{"formula": "HfNi2Si2", "sg": "I4/mmm, No. 139", "case": "Ru substituting for Hf, 1 in 5", "xc": "r2SCAN+SOC", "remark": "doubtful: it includes the strain energy of another functional's geometry", "substitution energy [eV]": 3.04}
{"formula": "Cu2ZnSnSe2Te2", "sg": "Fmm2, No. 42", "xc": "r2SCAN", "density of states within about 0.4 eV of the Fermi level [states/eV per atom]": 0.148}
{"formula": "CaAu2AgZn2", "sg": "P-3m1, No. 164", "case": "(10-10) surface plane, 7.7 Å film", "xc": "r2SCAN", "mean distance to the nearest neighbour [Å]": 2.652, "distance between the film's outermost nuclei [Å]": 6.255, "shortest distance between two atoms [Å]": 2.539}
{"formula": "BaEuFe2O5", "sg": "P4/mmm, No. 123", "xc": "r2SCAN", "remark": "not the ground state", "density of states within about 0.4 eV of the Fermi level [states/eV per atom]": 0.429, "spin polarisation near the Fermi level [%]": 1.38, "largest spin moment on one atom [μB]": 6.319}
{"formula": "MgSc4Ag", "case": "(101)-oriented film, about 13 Å thick", "xc": "HSE06", "work function [eV]": 3.14}
{"formula": "Mg2Rh4SnGe", "sg": "P4/mmm", "case": "neutral O interstitial, 32-atom cell", "xc": "AM05", "density of states within about 0.4 eV of the Fermi level [states/eV per atom]": 0.343}
{"formula": "Co2TlSe2", "sg": "I4/mmm, No. 139", "xc": "r2SCAN", "remark": "doubtful: it relaxed to a cell whose proportions differ from the given one's by over 8%", "net moment [μB/atom]": 0.96}
{"formula": "Hf2TiPtS8", "sg": "P2/m, No. 10", "xc": "PBEsol0", "onset of strong absorption (10 per μm) [eV]": 2.413, "reflectance at 589 nm [%]": 30.08, "refractive index at 589 nm": 3.429, "extinction coefficient at 589 nm": 0.006, "refractive index at 193 nm": 1.899, "extinction coefficient at 193 nm": 1.272}
{"formula": "GdCoC", "sg": "P42/mmc, No. 131", "case": "Y substituting for Gd, 25% Y", "xc": "r2SCAN", "density of states within about 0.4 eV of the Fermi level [states/eV per atom]": 0.472, "spin polarisation near the Fermi level [%]": -27.50, "net spin moment of the cell [μB]": 25.12, "largest spin moment on one atom [μB]": 6.959}
{"formula": "LaCo2", "sg": "P6/mmm, No. 191", "case": "(11-20) surface plane, 7.8 Å film", "xc": "r2SCAN", "remark": "doubtful", "work function [eV]": 3.04}
{"formula": "Mg2La2Sb2N", "sg": "I4/mmm, No. 139", "case": "neutral vacant N site, 35-atom cell", "xc": "PBEsol", "density of states within about 0.4 eV of the Fermi level [states/eV per atom]": 0.370}
{"formula": "Pb2SSe", "sg": "P4/mmm", "case": "neutral Se vacancy, 32-atom cell, from the pure elements", "xc": "PET-OMat-S (machine-learned potential)", "defect formation energy [eV]": 2.11}
{"formula": "CdZn2S2Se", "sg": "P63mc, No. 186", "case": "(10-10) surface plane, 6.8 Å film", "xc": "HSEsol", "theoretical smallest direct gap [eV]": 2.736}
{"formula": "La6Co2N", "sg": "C2/m, No. 12", "case": "(010) surface plane, 7.7 Å film", "xc": "WC", "density of states within about 0.2 eV of the Fermi level [states/eV per atom]": 1.102}
{"formula": "ZrIrSi", "case": "(100)-oriented film, about 13 Å thick", "xc": "optB88-vdW", "work function [eV]": 4.70}
{"formula": "Ca5As4P4", "sg": "C2/m, No. 12", "case": "neutral vacant Ca site (site 2 of 3), 26-atom cell, from the pure elements", "xc": "PET-OMat-S+D3(BJ) (machine-learned potential)", "defect formation energy [eV]": 4.73}
{"formula": "Hf2PtSe4Te2", "case": "isolated sheet", "xc": "HSE06", "theoretical widest gap near the Fermi level [eV]": 0.721, "theoretical gap between filled and empty levels [eV]": 0.721}
{"formula": "VSe2 (vanadium(IV) selenide)", "sg": "R3m, No. 160", "case": "isolated sheet, 3 layers", "xc": "rVV10", "density of states within about 0.2 eV of the Fermi level [states/eV per atom]": 0.307, "spin polarisation near the Fermi level [%]": -68.01, "largest spin moment on one atom [μB]": 0.961}
{"formula": "KHI2", "sg": "I4/mcm, No. 140", "xc": "r2SCAN-L", "volume [Å³/atom]": 34.2}
{"formula": "ZrOHBr", "sg": "R3m", "xc": "r2SCAN+D3(BJ)", "remark": "doubtful", "mean electron mass [m_e]": 1.41}
{"formula": "AlInGa6Te4Se4", "sg": "P1, No. 1", "xc": "TM", "remark": "doubtful: it includes the strain energy of another functional's geometry", "energy of mixing from InGa3Te2Se2 and AlGa3Te2Se2 in the Cm structure [meV/atom]": -0.340}
{"formula": "Au8Cu", "sg": "I4/mmm, No. 139", "xc": "PBEsol", "bulk modulus [GPa]": 175}
{"formula": "Ga2BAs2Sb", "sg": "Imm2", "xc": "PET-MAD-S 1.6 (machine-learned potential)", "remark": "without LO-TO splitting", "top optical phonon [cm-1]": 583}
{"formula": "FeAs4", "sg": "C2/m, No. 12", "xc": "SevenNet-l3i5 (machine-learned potential)", "energy of formation [eV/atom]": -0.15}
{"formula": "Zr6TeSe5", "sg": "P-62m, No. 189", "xc": "HISS+SOC", "volume [Å³/atom]": 20.2}
{"formula": "BaSrScTiO6", "sg": "F-43m, No. 216", "xc": "PBEsol", "remark": "doubtful: the cell and its end members may not have kept one structure", "energy of mixing from Ba2ScTiO6 and Sr2ScTiO6 in the Fm-3m structure [meV/atom]": 4.843}
{"formula": "Y3AuAl3Ge2", "sg": "P-62m, No. 189", "case": "(10-10) surface plane, 12.1 Å film", "xc": "HSE06", "remark": "doubtful: it includes the strain energy of another functional's geometry", "surface energy [J/m2]": 1.01}
{"formula": "AuCu3-type YbTl3", "case": "(111) surface plane, 5.4 Å film", "xc": "r2SCAN", "remark": "doubtful", "work function [eV]": 3.73}
{"formula": "YHBrI", "sg": "P63mc, No. 186", "xc": "mTASK", "hole mass (harmonic mean over directions) [m_e]": 2.178}
{"formula": "Ti2NbIn", "sg": "Cmcm, No. 63", "xc": "PBEsol", "energy of formation [eV/atom]": -0.18}
{"formula": "ScHfAg", "sg": "Pnma, No. 62", "xc": "OFR2", "density of states within about 0.4 eV of the Fermi level [states/eV per atom]": 1.046}
{"formula": "NbAgGa2", "sg": "P4/mmm, No. 123", "case": "Ge substituting for Ga, 1 in 16", "xc": "r2SCAN", "substitution energy [eV]": 0.57}